Calculated properties

MgTe (F-43m), (210)-oriented surface, outermost layer a half layer of Mg, subsurface Te, from the bulk band edges; HSE06; ionization energy 7.23 eV
VSe (P6_3/mmc), (10-10)-oriented surface, outermost layer Se, subsurface 2 V, from the bulk band edges; HSE06; ionization energy 5.99 eV
MgSn(BO3)2 (R-3), (10-14) surface, ending in 2 O over MgSnB2O2, from the bulk band edges; HSE06; ionization energy 9.05 eV
Fe2Se3S (Pm), (110) surface, ending in 2 Se over 2 Fe, from the bulk band edges; HSE06; ionization energy 5.32 eV
stannite-type Cu2MnSnSe4, (001)-oriented surface, outermost layer a half layer of Cu, subsurface 2 Se, pattern: 2 of 2 that end so, from the bulk band edges; r²SCAN; ionization energy 4.93 eV
sulvanite-type Cu3VTe4 (P-43m), (111) surface, ending in V over 4 Te, from the bulk band edges; HSE06; ionization energy 4.28 eV
Ag2Cu(NO3)4 (P-1), (001)-oriented surface, outermost layer O (out of NO), subsurface O (out of NO), a half layer of O, N (out of NO), N, 2 O, Ag, Cu, Ag, 2 O, N, NO, 4 O, NO, O, NO and O, from the bulk band edges; HSE06; ionization energy 8.66 eV
K2HgCl4·H2O (Pbam), (001)-oriented surface, outermost layer HgO, subsurface 2 Cl, from the bulk band edges; r²SCAN; ionization energy 7.59 eV
SrGaSbO (P6_3mc), (11-20)-oriented surface, outermost layer SrGaSbO, subsurface SrGaSbO, from the bulk band edges; r²SCAN; ionization energy 3.89 eV
BeAlSiO4(OH) (P2_1/c), (001)-oriented surface, outermost layer H, subsurface a half layer of O, BeO (out of BeSiO2), a half layer of Al, SiO (out of BeSiO2), a half layer of O, O and H, from the bulk band edges; r²SCAN; ionization energy 6.93 eV
Ba2MgSeO6 (Fm-3m), (210) surface, ending in half a plane of Ba2O2 over O, from the bulk band edges; HSE06; ionization energy 5.61 eV
ordered CuIn0.5Ga0.5Te2 (I-42m), (001)-oriented surface, outermost layer a half layer of Cu, subsurface 2 Te, from the bulk band edges; HSE06; ionization energy 4.90 eV
ordered Hf0.5Zr0.5O2 (P-1), (1-11)-oriented surface, outermost layer O, subsurface O and O, from the bulk band edges; HSE06; ionization energy 7.86 eV
Y2Cu(SO4)2(TeO3)2 (P-1), (010)-oriented surface, outermost layer O, subsurface O and Te, from the bulk band edges; r²SCAN; ionization energy 6.83 eV
HgBeS2 (I-42d), (110)-oriented surface, outermost layer S, subsurface HgBe, from the bulk band edges; HSE06; ionization energy 6.46 eV
NiSnTeO6 (P-31c), (0001)-oriented surface, outermost layer 3 O, subsurface NiTe, from the bulk band edges; HSE06; ionization energy 10.04 eV
Ba2Sr2Bi2O (I4/mmm), (001)-oriented surface, outermost layer Ba, subsurface Bi, from the bulk band edges; HSE06; ionization energy 3.27 eV
SiO2 (P21/c), (001) surface, ending in O over SiO, from the bulk band edges; r²SCAN; ionization energy 7.65 eV; vs measured: SiO2 (amorphous): ionisation energy 9.4 eV
vivianite (Fe3(PO4)2·8H2O), (20-1)-oriented surface, outermost layer 2 H, subsurface 2 O, 2 H, 2 O and P, from the bulk band edges; r²SCAN+U+rVV10; ionization energy 4.56 eV
CoAuF6 (P-1), (111)-oriented surface, outermost layer F (out of CoAuF2), subsurface a half layer of F, a half layer of F, CoAuF (out of CoAuF2) and 2 F, from the bulk band edges; HSE06; ionization energy 10.80 eV
BaLaCuTe3 (Pnma), (001)-oriented surface, outermost layer Ba, subsurface Te, from the bulk band edges; r²SCAN+rVV10; ionization energy 3.23 eV
AgGaGeO4 (I-4), (110) surface, ending in O over Ge, from the bulk band edges; HSE06; ionization energy 8.33 eV
AgCd2AlS4 (I-42m), (101) surface, ending in half a plane of Ag over S, from the bulk band edges; r²SCAN; ionization energy 6.19 eV
eulytite (Bi4Si3O12), (110)-oriented surface, outermost layer a half layer of O, subsurface a half layer of Bi, a half layer of O, Si, 2 O, Bi, O, O, Si, O, O, Bi, 2 O, Si and 2 O, from the bulk band edges; r²SCAN; ionization energy 6.67 eV